r2SCAN+rVV10 run on Sr2Rh2Ga (C2/c), (20-1) surface finished: specific surface energy = 1.04 J/m²